Simulation summary

A Zn atom (bonded to 4 O at 1.95 to 2.00 Å) in amorphous In-Ga-Zn oxide (In:Ga:Zn = 1:1:4) (defect-free, quenched sample 3) was studied in LAK on r2SCAN geometries (remark: such values missed their lab check; a learned potential made the glass), where its C_Q(⁶⁷Zn) equals 12.5 MHz.
Within LAK on r2SCAN geometries, a Zn atom (bonded to 5 O; to 4 O without the defect; 3.69 Å from the defect) at an O vacancy holding one H (charge -1; as H on metal; the missing O was bonded to 1 In, 1 Ga and 1 Zn; nearest metals Zn at 1.8 Å, In at 2.3 Å, Ga at 2.8 Å, Zn at 3.2 Å and Ga at 3.5 Å) in amorphous InGaZnO_x (In/Ga/Zn molar ratio 1/3/2) (remark: such values missed their lab check; a learned potential made the glass; metals trap two of the electrons, and in HSE06 such forms are almost never as stable as charge +1; includes a lasting rearrangement of the glass) is found to have a C_Q(⁶⁷Zn) of 15.4 MHz.
A Zn atom (with a share of the trapped electrons; neighbours O at 1.94, 2.06 and 2.15 Å; nearest metal Ga at 2.44 Å; 1.74 Å from the defect) at an O vacancy (charge 0; the missing O was bonded to 1 In, 1 Ga and 2 Zn; nearest metals Zn at 1.7 Å, Ga at 1.8 Å, Zn at 2.3 Å, In at 2.4 Å and Zn at 2.9 Å) in InGaZnO4 (amorphous, quench rate = 3 K/ps) was studied in r²SCAN (remark: such values missed their lab check; a learned potential made the glass), where its C_Q(⁶⁷Zn) equals 22.9 MHz and its quadrupolar asymmetry equals 0.66.
Within HSE06 on r2SCAN geometries, a Zn atom (bonded to 4 O; 3.07 Å from the defect) at interstitial H (charge -1; as H on metal; nearest metals Zn at 1.7 Å, Zn at 1.8 Å, Ga at 2.2 Å, Zn at 2.9 Å and Zn at 3.1 Å) in amorphous InGaZnO_x (In/Ga/Zn molar ratio 1/1/2) (remark: such values missed their lab check; a learned potential made the glass; usually not the lowest form at this charge; includes a lasting rearrangement of the glass) is found to have a C_Q(⁶⁷Zn) of 24.3 MHz.
A Zn atom (bonded to 4 O; 3.49 Å from the defect) at interstitial H (charge +1; as a hydroxyl; nearest metals In at 2.6 Å, In at 2.6 Å, In at 2.7 Å, In at 2.8 Å and Zn at 3.5 Å) in amorphous InGaZnO_x (In/Ga/Zn molar ratio 5/1/6) was studied in r²SCAN (remark: such values missed their lab check; a learned potential made the glass; includes a lasting rearrangement of the glass), where its C_Q(⁶⁷Zn) equals 20.7 MHz and its quadrupolar asymmetry equals 0.35.
A Zn atom (bonded to 4 O at 1.92 to 2.04 Å) in amorphous InGaZnO_x (In/Ga/Zn molar ratio 2/1/3) (quenched structure 2, no defects) was studied in HSE06 on r2SCAN geometries (remark: such values missed their lab check; a learned potential made the glass), where its C_Q(⁶⁷Zn) equals 16.3 MHz.
Within LAK on r2SCAN geometries, a Zn atom (bonded to 4 O; 2.83 Å from the defect) at interstitial H (charge +1; as a hydroxyl; nearest metals Ga at 2.4 Å, Zn at 2.5 Å, Zn at 2.5 Å, Zn at 2.6 Å and Zn at 2.8 Å) in amorphous Ga-Zn oxide (Ga:Zn = 1:2) (remark: such values missed their lab check; a learned potential made the glass; includes a lasting rearrangement of the glass) is found to have a C_Q(⁶⁷Zn) of 18.0 MHz.
Within HSE06 on r2SCAN geometries, a Zn atom (bonded to 4 O at 1.88 to 2.12 Å) in amorphous In-Ga-Zn oxide (In:Ga:Zn = 2:1:2) (defect-free, quenched sample 2) (remark: such values missed their lab check; a learned potential made the glass) is found to have a C_Q(⁶⁷Zn) of 31.2 MHz.
Within r2SCAN with semicore states, a Zn atom (bonded to 4 O at 1.83 to 2.10 Å) in amorphous InGaZnO_x (In/Ga/Zn molar ratio 1/3/6) (quenched structure 4, no defects) (remark: such values missed their lab check; a learned potential made the glass) is found to have a C_Q(⁶⁷Zn) of -27.8 MHz.
A Zn atom (bonded to 4 O at 1.96 to 2.04 Å) in amorphous InGaZnO_x (In/Ga/Zn molar ratio 3/1/2) (quenched structure 4, no defects) was studied in LAK on r2SCAN geometries (remark: such values missed their lab check; a learned potential made the glass), where its C_Q(⁶⁷Zn) equals 17.3 MHz.
Within HSE06 on r2SCAN geometries, a Zn atom (bonded to 3 O; to 4 O without the defect; 2.14 Å from the defect) at an O vacancy (charge 0; the missing O was bonded to 2 In and 2 Zn; nearest metals In at 2.1 Å, Zn at 2.1 Å, Zn at 2.6 Å, In at 3.2 Å and In at 3.5 Å) in amorphous In-Ga-Zn oxide (In:Ga:Zn = 4:2:3) (remark: such values missed their lab check; a learned potential made the glass; it may ionize in a larger cell; includes a lasting rearrangement of the glass) is found to have a C_Q(⁶⁷Zn) of 53.7 MHz.
Within HSE06 on r2SCAN geometries, a Zn atom (bonded to 4 O; to 3 O without the defect; 2.53 Å from the defect) at interstitial H (charge -1; as a hydroxyl; nearest metals Zn at 2.2 Å, In at 2.4 Å, Zn at 2.5 Å, In at 2.6 Å and Zn at 2.6 Å) in amorphous In-Zn oxide (In:Zn = 1:3) (remark: such values missed their lab check; a learned potential made the glass; it may ionize in a larger cell; metals trap two of the electrons, and in HSE06 such forms are almost never as stable as charge +1; includes a lasting rearrangement of the glass) is found to have a C_Q(⁶⁷Zn) of -25.9 MHz.
A Zn atom (bonded to 4 O; 3.57 Å from the defect) at an O vacancy holding one H (charge +1; as H on metal; the missing O was bonded to 1 In and 3 Zn; nearest metals Zn at 1.6 Å, Zn at 2.3 Å, In at 2.3 Å, Zn at 2.9 Å and Zn at 3.6 Å) in a-InZnO (In:Zn = 1:2) was studied in LAK on r2SCAN geometries (remark: such values missed their lab check; a learned potential made the glass; includes a lasting rearrangement of the glass), where its C_Q(⁶⁷Zn) equals 24.2 MHz.
A Zn atom (bonded to 4 O at 1.99 to 2.09 Å) in amorphous In-Zn oxide (In:Zn = 1:5) (defect-free, quenched sample 1) was studied in LAK on r2SCAN geometries (remark: such values missed their lab check; a learned potential made the glass), where its C_Q(⁶⁷Zn) equals 29.1 MHz.
A Zn atom (bonded to 4 O; 3.40 Å from the defect) at an O vacancy holding one H (charge +1; as H on metal; the missing O was bonded to 3 In; nearest metals In at 2.0 Å, In at 2.1 Å, In at 2.2 Å, In at 3.2 Å and Ga at 3.6 Å) in amorphous In-Ga-Zn oxide (In:Ga:Zn = 3:1:1) was studied in LAK on r2SCAN geometries (remark: such values missed their lab check; a learned potential made the glass), where its C_Q(⁶⁷Zn) equals 21.7 MHz.